{"formula": "bare monoclinic HfO2(-111)", "case": "band of the antisymmetric Hf-O stretch of O bonded to four Hf (one mode per cell) at the reacting site after the step HfCl3* → HfCl2* + Cl* (earlier: HfCl4 dissociates at its bond to Cl), 1.3 nm² cell", "xc": "PBEsol", "remark": "not checked against measurements; the product may have lower forms; less sure, as it couples to atoms that were held; rough, from few k-points", "infrared intensity (per cell, summed over both in-plane directions) [km/mol]": 290}
{"formula": "SiO2 on Si0.75Ge0.25(001) strained to Si", "case": "Si atom (bonded to 1 H at 1.70 Å, 3 Si at 2.32 to 2.33 Å and 1 Ge at 2.56 Å; bonded to the added H; 7.7 Å into the Si0.75Ge0.25 from the interface) at interstitial H (charge -1; 8.7 Å into the Si0.75Ge0.25 from the interface) in a stack", "xc": "HSE06", "remark": "one small model of the interface; the alloy is an ordered stand-in", "intrinsic-atomic-orbital (IAO) charge of Si (ground state) [e]": 0.08}
{"formula": "monoclinic ZrO2", "sg": "P21/c", "case": "As on Zr's site, net spin 0 μB at charge +1 and 1 μB at charge 0", "xc": "HISS", "remark": "one charge is never the lowest (negative U); the host also self-traps holes; such values missed their lab check", "vertical emission energy if radiative (hole capture at charge 0) [eV]": 1.11, "vertical photoionization energy (hole release from charge +1) [eV]": 5.86}
{"formula": "amorphous multicomponent oxide with In, Ga and Zn cations in a mole ratio of 3:2:1", "case": "Ga atom (neighbours O at 1.85, 1.89, 1.97 and 2.18 Å; H at 1.67 Å; nearest metal In at 3.05 Å; 1.67 Å from the defect) at an O vacancy holding one H (charge +1; as H on metal; the missing O was bonded to 1 In, 1 Ga and 1 Zn; nearest metals Ga at 1.7 Å, In at 2.0 Å, Zn at 3.2 Å, Ga at 3.2 Å and In at 3.7 Å)", "xc": "LAK ΔSCF on r2SCAN geometries", "remark": "not checked against measurements; a learned potential made the glass; includes a lasting rearrangement of the glass; without the cell's charged background, about 0.2 eV higher per unit of positive charge", "core-level Ga 2p binding-energy shift (relative to its element's mean in the defect-free film) [eV]": 0.36}
{"formula": "Al(iPr-amd)(C₂H₅)₂ adsorbed on Al-terminated NiAl(100)", "case": "iPr-amd: N,N'-diisopropylacetamidinate", "xc": "optB88-vdW//rev-vdW-DF2", "remark": "the same calculation in rev-vdW-DF2 missed its lab check on binding energies; a bond is so stretched that an adsorbate may be little more than its pieces", "harmonic free energy of adsorption at 10 Pa (200 °C) [eV]": -0.55, "harmonic free energy of adsorption at 10 Pa (300 °C) [eV]": -0.18, "harmonic free energy of adsorption at 10 Pa (400 °C) [eV]": 0.19}
{"formula": "Pt_i (intralayer) in free-standing monolayer 2H-MoTe₂", "xc": "dielectric-dependent range-separated hybrid r2SCAN", "remark": "such values missed their lab check", "transition level above valence band (+2/+1) [eV]": -0.04, "transition level below conduction band (+2/+1) [eV]": 1.95, "transition level relative to the vacuum level (+2/+1) [eV]": -5.44, "transition level above valence band (+1/0) [eV]": 0.58, "transition level below conduction band (+1/0) [eV]": 1.32, "transition level relative to the vacuum level (+1/0) [eV]": -4.81}
{"formula": "hydroxylated wurtzite ZnO(0001), with 5.6 bridging OH per nm²", "case": "surface Zn atom (bonded to 3 O, and to S of the adsorbate; 1.3 Å below the adsorbate-free surface's top heavy atom) beside intact adsorbed EtSH, coverage 0.92 per nm²", "xc": "PBEsol ΔSCF on r2SCAN+rVV10 geometries", "remark": "its lab check passed, but had no case like this; the slab has an unscreened polarization field; the slab's own field lowers the top's lines by roughly 0.2 eV against the substrate's; its calibration, in a metal, may not carry over; at best metastable, as a reacted form is lower; a bond of the surface opens", "core-level Zn 2p3/2 binding energy (from the vacuum level of the adsorbate-free surface, calibrated to one measured line) [eV]": 1024.46}
{"formula": "dissociative attachment of an electron to an isolated ScCl₃(thf) molecule to give ScCl₂(thf) and an atomic chlorine anion", "case": "thf: tetrahydrofuran", "xc": "r2SCAN-D4//ωB97X-D3(BJ)", "remark": "not checked against measurements", "thermochemical threshold energy at 0 K [eV]": 1.76}
{"formula": "gaseous AsOI", "case": "name: iodooxoarsenic", "xc": "binary-encounter-Bethe (BEB) theory on G0W0 levels//ωB97X-D3(BJ)", "remark": "not checked against measurements", "total electron-impact ionization cross section at 100 eV [Å²]": 9.83, "total electron-impact ionization cross section at 200 eV [Å²]": 7.48, "total electron-impact ionization cross section at 500 eV [Å²]": 4.26, "total electron-impact ionization cross section at 1000 eV [Å²]": 2.54}
{"formula": "Pca2_1 Hf₀.₅Zr₀.₅O₂ (010) slab in vacuum (6 cation layers)", "case": "polar along c, Hf and Zr ordered in alternate layers, after adsorption of 3 H₂O on each face of the 27 Å² cell", "xc": "r2SCAN+rVV10", "remark": "not checked against measurements", "surface stress along the cell's 5.06 Å edge (positive if tensile) [N/m]": -1.35, "surface stress perpendicular to the cell's 5.06 Å edge (positive if tensile) [N/m]": -0.87, "magnitude of the shear surface stress along the cell's 5.06 Å edge [N/m]": 0.17}
{"formula": "pristine (0001) facet of Co", "case": "ordered monolayer of the phosphonic acid C12H24F3O3P (R-PO(OH)2 → RPO3H* + ½ H2, R = 12,12,12-trifluorododecyl), molecular coverage 3.17 nm⁻², 1 per periodic cell", "xc": "rev-vdW-DF2", "remark": "not checked against measurements; uncertain by about 0.2 μB", "change in the ferromagnetic slab's spin moment on coating [μB per molecule]": 0.1}
{"formula": "amorphous InGaZnO₄ with a surface OH density of 6.9 nm⁻²", "case": "reaction O-H* + ZnMe2 → O-ZnMe* + CH4 (first ligand exchange), 1.16 nm² surface cell", "xc": "transition-state theory on rev-vdW-DF2//r2SCAN+rVV10", "remark": "r2SCAN+rVV10 missed its lab check on barriers; one patch of a glass that a learned potential made", "log10 of the rate constant of crossing the barrier in s⁻¹ (from the adsorbed state, 300 °C)": 8.6, "log10 of the rate constant of crossing the barrier in s⁻¹ (from the adsorbed state, 400 °C)": 9.2}